Simulation summary

Task: estimate the DFT (PBEsol) result for Al6 Co1 Cu2 Ir2 Ni1 (space group I4mm).
Answer: longitudinal sound speed in the polycrystalline material 5.996 km s⁻¹, S-wave velocity of the polycrystalline material 3.361 km s⁻¹ and elastic-constant Debye temperature TD 478.7 K

Task: estimate the DFT (PBEsol) result for Ge3 P4 (space group P-43m).
Answer: longitudinal sound speed in the polycrystalline material 5.355 km s⁻¹, S-wave velocity of the polycrystalline material 3.248 km s⁻¹ and elastic-constant Debye temperature TD 395.6 K

Task: estimate the r2SCAN meta-GGA result for As3 Mg2 P1 Si2 (space group C2).
Answer: longitudinal sound speed in the polycrystalline material 5.898 km s⁻¹, S-wave velocity of the polycrystalline material 3.207 km s⁻¹ and elastic-constant Debye temperature TD 376.3 K

Task: estimate the HSE06 hybrid DFT result for Ni3RhZr8 (space group P422).
Answer: longitudinal sound speed in the polycrystalline material 4.370 km s⁻¹, S-wave velocity of the polycrystalline material 1.267 km s⁻¹ and elastic-constant Debye temperature TD 162.4 K

Q: What does EAM (force field) give for Au2 Mo1 (space group Fd-3m) (remark: doubtful: the cell is unstable against strain in DFT)?
A: The longitudinal sound speed in the polycrystalline material is 4.613 km s⁻¹, the S-wave velocity of the polycrystalline material is 2.111 km s⁻¹ and the elastic-constant Debye temperature TD is 274.9 K.

Q: What does DFT (PBEsol) give for Ga1 In1 S1 Te2 (space group Cc)?
A: The longitudinal sound speed in the polycrystalline material is 2.815 km s⁻¹, the S-wave velocity of the polycrystalline material is 1.654 km s⁻¹ and the elastic-constant Debye temperature TD is 174.9 K.

Task: estimate the DFT (PBEsol) result for TaRuNiCu (space group Pmmm).
Answer: longitudinal sound speed in the polycrystalline material 5.525 km s⁻¹, S-wave velocity of the polycrystalline material 2.932 km s⁻¹ and elastic-constant Debye temperature TD 414.7 K

Task: estimate the PET-OMAD-S (machine-learned potential) result for B1 Cu3 La1 (space group Pm-3m).
Answer: longitudinal sound speed in the polycrystalline material 4.150 km s⁻¹, S-wave velocity of the polycrystalline material 1.489 km s⁻¹ and elastic-constant Debye temperature TD 204.2 K

Q: What does PET-OMAD-S (machine-learned potential) give for half-Heusler MgPtSn?
A: The longitudinal sound speed in the polycrystalline material is 3.841 km s⁻¹, the S-wave velocity of the polycrystalline material is 1.803 km s⁻¹ and the elastic-constant Debye temperature TD is 220.3 K.

Q: What does MACE-MPA-0 (machine-learned potential) give for Ag1 Au4 Zr1 (space group F-43m)?
A: The longitudinal sound speed in the polycrystalline material is 3.531 km s⁻¹, the S-wave velocity of the polycrystalline material is 1.553 km s⁻¹ and the elastic-constant Debye temperature TD is 195.2 K.

Q: What does DFT (PBEsol) give for S1 Sc2 Se3 Y2 (space group Pm)?
A: The longitudinal sound speed in the polycrystalline material is 5.533 km s⁻¹, the S-wave velocity of the polycrystalline material is 3.191 km s⁻¹ and the elastic-constant Debye temperature TD is 383.8 K.

Task: estimate the PET-OMAD-S (machine-learned potential) result for Au3 Ta1 Te4 (space group P-43m).
Answer: longitudinal sound speed in the polycrystalline material 2.228 km s⁻¹, S-wave velocity of the polycrystalline material 1.265 km s⁻¹ and elastic-constant Debye temperature TD 133.9 K